Calculated properties

Within r2SCAN+rVV10 with HSE06 band edges, MoTeSe on PtSSe is found to have an electron barrier from the lower sheet into the upper of -0.255 eV.
a vertical LaOCl/ZrNI heterostructure of monolayers was studied in r2SCAN+rVV10 with HSE06 band edges, where its electron barrier from the lower sheet into the upper equals 2.03 eV.
Within r2SCAN+rVV10 with HSE06 band edges, a vertical HfSeS/MoSe2 heterostructure of monolayers is found to have an electron barrier from the lower sheet into the upper of -0.886 eV.
Within r2SCAN+rVV10 with HSE06 band edges, WSeTe on PtTeSe (remark: unreliable, as it has next to no gap) is found to have an electron barrier from the lower sheet into the upper of 1.13 eV.